{"compound": "Fe₂RuIn₃", "space_group": "P4/mmm", "method": "SevenNet-l3i5 (machine-learned potential)", "softest optical mode frequency at q = 0 (negative if unstable) [1/cm]": 65.18}